First-principles data

According to rev-vdW-DF2, the dissociation of adsorbed SiHI2 into adsorbed SiI2 and adsorbed H on the Si-terminated (021) surface of C49-TiSi2 (indexed with a < c < b) (remark: this method missed its lab check; the surface itself rearranges; a lower path, on which other bonds change too, may exist) has an activation barrier from the adsorbed reactant of 0.56 eV.
According to harmonic transition-state theory on rev-vdW-DF2, the reaction SiCl* → Cl* + Si* on Sc/Si-terminated ScSi(010) (axes c < a < b) (remark: this method missed its lab check on barriers; a bond is so stretched that an adsorbate may be little more than its pieces) has a log10 of the forward rate constant in s⁻¹ (200 °C) of 11.9, a log10 of the forward rate constant in s⁻¹ (300 °C) of 12.0 and a log10 of the forward rate constant in s⁻¹ (400 °C) of 12.0.
According to transition-state theory on PBEsol with r²SCAN+rVV10's prefactor, a single Mo adatom at a close-packed step on Mo(110) with W in every other edge site (remark: the same calculation in r2SCAN+rVV10 missed its lab check on barriers; the added element's arrangement is assumed) has a rate per path of hopping on the terrace (25 °C) of 5.4 s⁻¹, a rate per path of hopping on the terrace (100 °C) of 1100 s⁻¹, a rate per path of hopping on the terrace (250 °C) of 510000 s⁻¹ and a rate per path of hopping on the terrace (400 °C) of 1.5e+07 s⁻¹.
At the HSE06-D3(BJ)//r²SCAN+rVV10 level, the reaction N-H* + N-AlMe(OiPr)* → (N)2Al(OiPr)* + CH4 (later ligand exchange; following N-H* + AlMe2(OiPr) → N-AlMe(OiPr)* + CH4; the grafted Al is bonded to one N and one NH2 of the surface) on AlN(10-10) with NH2 on every surface Al and H on every surface N, one per atom (0.93 nm² surface cell) (remark: r2SCAN+rVV10 missed its lab check on barriers; may be largely strain) shows an activation barrier of 1.65 eV and a reverse barrier (from the adsorbed products) of 1.26 eV.
According to HISS, amorphous indium gallium oxide (In:Ga = 3:1 in atomic ratio) with interstitial hydrogen (S5 (180-atom structural model)) (remark: a learned potential made the glass; not checked against measurements) has a transition level below conduction band (+1/-1, between each charge's most stable site, counting only the hydride at -1) of -0.84 eV and a transition level below conduction band (+1/-1, between each charge's most stable site) of -0.50 eV.
At the r²SCAN+rVV10 level, the band of the O-H stretch of OH bonded to Si (4 modes per cell) on SiO2(101) (α-cristobalite, 4.9 single silanols/nm²) (cell area 1.6 nm²) (remark: such values missed their lab check in r2SCAN+rVV10) shows a harmonic wavenumber (intensity-weighted mean) of 3770 cm-1, an anharmonic wavenumber (Morse estimate) of 3579 cm-1 and a harmonic wavenumber with D in place of H of 2746 cm-1.
At the RPBE-D3//r²SCAN+rVV10 level, ZrCp(NMe2)3 adsorbed on hydroxylated monoclinic ZrO2(-111), with 4.5 bridging OH per nm² (coverage 0.75 per nm², intact) (remark: not checked against measurements) shows an adsorption energy (negative if bound) of -1.38 eV.
According to r²SCAN+rVV10//rev-vdW-DF2, the reaction Ru(cymene)* + O* → Ru(cyclo[C(C(CH3)2)CHCHC(CH3)CHCH])* + OH* on Ru(10-11) (cymene: p-cymene) (remark: this method puts whole depositions too far uphill) has a reaction energy (each species adsorbed separately) of -0.29 eV.
According to transition-state theory on r²SCAN+rVV10 (no better than guessing on published processes), the initial uptake of MoO2Cl2 after the inhibitor butanethiol (100 Pa; a full layer wherever it stays) on TiN(111), with a full layer of NH in the places of the next N versus amorphous HfO2 with 6.7 OH per nm² (precursor gas at 10 Pa) (remark: this method missed its lab check on sticking probabilities; first steps on ideal surfaces, not a film's selectivity; one patch of a glass that a learned potential made; the limits are for a further step that takes 1 s or no time; this approach missed its lab check on selectivity) has a lower limit of log10 of the uptake rate on NH-covered TiN over that on HfO2 (250 °C) of -4.4 and a upper limit of log10 of the uptake rate on NH-covered TiN over that on HfO2 (250 °C) of 3.2.
At the r²SCAN-D4//rev-vdW-DF2 level, the sublimation 1/2 Al2(C5H9O2)2(C4H9)4(s) → AlC13H27O2(g) (C5H9O2 has SMILES [O-]CC1CCCO1, C4H9 has SMILES [CH2-]C(C)C) (P-1 molecular crystal with 1 formula unit in the primitive unit cell) (remark: the same calculation in rev-vdW-DF2 missed its lab check on differences between like compounds) shows a static sublimation energy (no vibrations) of 164.8 kJ/mol and a sublimation enthalpy at 298 K (estimated as the static energy minus 2RT) of 159.8 kJ/mol.
According to r²SCAN+rVV10//rev-vdW-DF2, SiF2N(CH3)2* on Si-terminated IrSi(011) (setting with b < a < c) (remark: the same calculation in rev-vdW-DF2 missed its lab check) has a formation energy (against CH4(g), NH3(g), SiH4(g), HF(g) and H2(g)) of -3.89 eV.
At the DFT-PBEsol level, polar orthorhombic (Pca21) HfO2 with Lu on 12.5% of the cation sites and compensating vacancies on 3.12% of the O sites (stress-free, one quasi-random Hf28Lu4O62 cell) (remark: not checked against measurements) shows a Hill bulk modulus of 206 GPa and a Hill shear modulus of 89 GPa.
At the rev-vdW-DF2 level, the reaction AlH(dmap)* → Al(dmap)* + H* on Al/Ni-terminated NiAl(110) (dmap: 1-dimethylamino-2-propoxide) shows a Al-H distance in the transition state (breaking bond) of 2.55 Å, a magnitude of the transition state's imaginary frequency (rigid slab) of 287 cm-1, a net Bader charge on the adsorbate in the transition state of 0.60 e and a zero-point correction to the forward barrier of -0.06 eV.
At the DFT-HSE06 level, Ti on Mo's site in 3R-MoS2 in R3m (remark: this method missed its lab check on levels) shows a zero phonon line (electron capture at charge -1) of 0.75 eV, a relaxation energy (electron capture at charge -1) of 0.02 eV, an emission peak if radiative (electron capture at charge -1) of 0.73 eV and an emission width at 300 K (electron capture at charge -1) of 0.08 eV.
According to PBE0-D3(BJ)//ωB97X-D3(BJ), the gas-phase formation of WO(NH2NH)F3 and HF from WOF4 and N2H4 by protonolysis (remark: the same calculation in ωB97M-V missed its lab check on transition metals' reaction enthalpies) has a reaction enthalpy at 298 K of 11.4 kJ/mol.
At the PBEsol + Boltzmann transport with a constant mean free path level, AlB2-type MgB2 (cell and coordinates from the r²SCAN meta-GGA) (remark: the same calculation in r2SCAN missed its lab check) shows an ordinary weak-field Hall coefficient at 295 K (negative if electron-like) (field along a) of 0.009 ×10⁻¹⁰ m³/C, an ordinary weak-field Hall coefficient at 295 K (negative if electron-like) (field along c) of 2.71 ×10⁻¹⁰ m³/C and an ordinary weak-field Hall coefficient at 295 K (negative if electron-like) (averaged over directions) of 0.910 ×10⁻¹⁰ m³/C.
At the harmonic transition-state theory on RPBE//rev-vdW-DF2 level, SiHBr(ads) → SiH(ads) + Br(ads) on hexagonal MoSi2(10-11) (Si termination) (remark: the surface itself rearranges) shows a log10 of the backward rate constant in s⁻¹ (300 °C, per site at unit coverages) of 5.5.
According to DD-r²SCAN, Mg on Al's site next to interstitial H in α-Al2O3 in R-3c (in its lowest form at each charge) (remark: the supercell may bias an open shell's anisotropy; not checked against measurements) has a lowest principal value of the elastic dipole (positive if it expands the crystal) (charge +2, Fermi level at the valence band top) of 10.5 eV, a middle principal value of the elastic dipole (positive if it expands the crystal) (charge +2, Fermi level at the valence band top) of 12.4 eV and a highest principal value of the elastic dipole (positive if it expands the crystal) (charge +2, Fermi level at the valence band top) of 27.4 eV.
At the RPBE + Boltzmann transport level, 6R-CaSi2 in R-3m (remark: the same calculation in r2SCAN missed its lab check) shows a phonon-limited resistivity at 673 K (along a) of 72.9 μΩ cm, a phonon-limited resistivity at 673 K (along c) of 74.7 μΩ cm and a phonon-limited resistivity at 673 K (averaged over directions) of 73.5 μΩ cm.
According to DFT-PBEsol, an unsupported (110) film with a thickness of 2.4 nm, made of AlCo in #221 (12-layer slab at 300 K, current in the [001] direction, from site projections within atomic spheres) has a share of the ballistic conductance (layer 1 from the top, Al/Co) of 16.3 %, a share of the ballistic conductance (layer 2 from the top, Al/Co) of 8.4 %, a share of the ballistic conductance (layer 3 from the top, Al/Co) of 6.5 %, a share of the ballistic conductance (layer 4 from the top, Al/Co) of 6.0 %, a share of the ballistic conductance (layer 5 from the top, Al/Co) of 6.5 % and a share of the ballistic conductance (layer 6 from the top, Al/Co) of 6.4 %.
At the PBE0-D3(BJ)//ωB97X-D3(BJ) level, the gas-phase dissociative electron attachment e⁻ + GeMe3(NEt2) → GeMe2(NEt2) + CH3⁻ (remark: not checked against measurements) shows a thermochemical threshold energy at 0 K of 3.23 eV.
According to r²SCAN+rVV10, Hf0.5Zr0.5O2 in the centrosymmetric orthorhombic Pbcn structure with gallium substituting for 3.12% of the cations and fluorine for 1.56% of the anions (zero pressure, one Zr16Hf15GaO63F SQS) (remark: not checked against measurements) has a shortest edge of the pseudocubic cell of 4.947 Å, a middle edge of the pseudocubic cell of 5.193 Å and a longest edge of the pseudocubic cell of 5.679 Å.
According to HISS, O interstitial in 2:3:1 (In:Ga:Zn) amorphous In-Ga-Zn oxide (at a site where it rests at charge 0 as a peroxide ion, with O bonded to Ga at 1.95 Å, In at 2.11 Å, and O bonded to Ga at 2.09 Å, In at 2.17 Å, In at 2.27 Å, Fermi level at the conduction band minimum, against ½O2) (remark: a learned potential made the glass; not checked against measurements, and a related check on crystals missed; a single hole may be bound too weakly; one site in one model; a lower form of another sort isn't counted) has a formation energy (charge -1) of 0.13 eV.
At the r²SCAN-D4//ωB97X-D3(BJ) level, the gas-phase dissociative electron attachment e⁻ + GeMe2I2 → GeMe2I⁻ + I (remark: not checked against measurements) shows a thermochemical threshold energy at 0 K of 0.73 eV.
According to HSE06 on r²SCAN geometries, a Zn atom (bonded to 4 O at 1.95 to 2.07 Å) in InGaZnO4 (amorphous, quench rate = 270 K/ps) (undefected host, quenched structure no. 5) (remark: such values missed their lab check; a learned potential made the glass) has a quadrupole coupling C_Q of ⁶⁷Zn of 21.2 MHz.
According to CCSD(T)//ωB97X-D3(BJ), gaseous TiBr2 (name: titanium dibromide) (remark: not checked against measurements) has an adiabatic ionization energy of 8.00 eV and a vertical electron affinity of 1.39 eV.
According to LAK on r²SCAN geometries, an O atom (bonded to 2 In and 1 Ga; 3.80 Å from the defect) at interstitial H (charge -1; as H on metal; nearest metals Ga at 1.6 Å, Ga at 2.0 Å, Ga at 2.8 Å, In at 3.2 Å and In at 3.2 Å) in In-Ga-O in the amorphous phase (In:Ga at. ratio 1:1) (remark: such values missed their lab check; a learned potential made the glass; usually not the lowest form at this charge) has a quadrupole coupling C_Q of ¹⁷O of 4.68 MHz.
According to RPBE on rescaled rev-vdW-DF2 geometries, C in place of one Ti atom 0.2 Å below the TiN(100) surface (carbon relaxes away from the ideal site) (remark: the same calculation in rev-vdW-DF2 missed its lab check on pure metals; a host atom moved far off its site; reference state: run without spin, though it may be magnetic) has a segregation energy (from the like site 4.2 Å deep, negative if this site is favored) of -2.07 eV.
According to B3LYP-D4/C-PCM with no outer waters, aqueous [MoO2(C9H6NO)(OH)(H2O)] (distorted octahedral, singlet, ligand bound by 1 phenolic O and 1 ring N; ligand, in any protonation state: 8-hydroxyquinolinate) has a O-H bond length of the most positive H of 0.971 Å, a zero-point energy of 458.9 kJ/mol and a coordination number of Mo of 6.
According to r²SCAN+rVV10, orthorhombic Pca2₁ ZrO2 with Ge on 6.25% of cation sites, the dopants ordered in consecutive neighbouring cation planes perpendicular to the polar phase's b axis (polar–spacer layer exchange pathway, uniform ferroelectric switching in a Zr30Ge2O64 supercell at zero stress) has a volume per cation site (at the transition state) of 33.87 Å³ and a calculated band gap (at the transition state) of 4.5 eV.
According to ωB97M-V without VV10//ωB97X-D3(BJ), gaseous PF2 (name: phosphorus difluoride) (remark: not checked against measurements) has a mean static electronic polarizability of 3.98 Å³.
At the scalar-relativistic PBE0 level, an isolated neutral He–Ru atom pair (lowest-energy electronic solution found, vs. two non-interacting atoms) (remark: not checked against measurements) shows an interaction energy (0.7 Å apart) of 67.42 eV, an interaction energy (0.8 Å apart) of 40.77 eV, an interaction energy (0.9 Å apart) of 25.01 eV, an interaction energy (1 Å apart) of 15.31 eV, an interaction energy (1.1 Å apart) of 9.334 eV and an interaction energy (1.2 Å apart) of 5.696 eV.